First-principles data

When Ti2AlC (P63/mmc) is measured, the bulk modulus is 144 GPa (MAX phase). Within r²SCAN, Ti2AlC MAX phase (P63/mmc) is found to have a bulk modulus of 147 GPa.
BeFe3NiSi3 (R3) was studied in r²SCAN, where its bulk modulus equals 201 GPa.
SrRh2As2 (I4/mmm) was studied in r2SCAN+rVV10, where its bulk modulus equals 89 GPa.
Al2LiSc3 (P4/nmm) was studied in r²SCAN, where its bulk modulus equals 67 GPa.
Within r²SCAN, Au4In3Sn5 (P-4m2) is found to have a bulk modulus of 72 GPa.
Within r2SCAN+rVV10, PbSe2 (I4/mcm) is found to have a bulk modulus of 54 GPa.
Within r2SCAN+rVV10, B3ClO4 (P2_1) (spin polarisation off) is found to have a bulk modulus of 29 GPa.
Ni2SiTa4Ti2 (I4/mcm) was studied in r²SCAN, where its bulk modulus equals 203 GPa.
CoHf4Ni (I422) was studied in r²SCAN, where its bulk modulus equals 130 GPa.
GdNSnYb2 (P4/mmm) was studied in r²SCAN, where its bulk modulus equals 80 GPa.
Al2As2KNi4 (I4/mmm) was studied in r²SCAN, where its bulk modulus equals 58 GPa.
TiWNi2B2 (Pmn21) was studied in r²SCAN, where its bulk modulus equals 286 GPa.